compound; system; method; σ_∥ (mean in-plane stress, tensile positive) [GPa]
P21/c ZrO2 with 6.25% of the cations replaced by La and 6.25% by Nb; Zr28La2Nb2O64 SQS supercell, one configuration, matched to the polar phase's (001) plane at -2% biaxial strain, own lowest-energy orientation; r2SCAN+rVV10; -7.8
monoclinic (P21/c) HfO2 with Al on 6.25% of the cation sites and Ta on 6.25% of the cation sites; clamped to the polar phase's (001) plane at +2% biaxial strain, in its own lowest orientation, one quasi-random Hf28Al2Ta2O64 cell; r2SCAN+rVV10; 0.7